First-principles data

crystal & system & functional & remark & isotropic ¹¹B hyperfine coupling a [MHz] & axial ¹¹B hyperfine coupling b (A∥ = a + 2b) [MHz] \\
\hline
h-BN & magnesium-boron pair (Mg$_\text{B}$–B$_\text{N}$), at the measured lattice, charge +2, spin 1/2, about Cs symmetry, nucleus: B with 3 N at 1.53 to 1.62 Å, part of the defect and with the most spin & r2SCAN on HSE06 geometries & in a test radical the isotropic part was over 25% off the all-electron value & 209 & 31.4 \\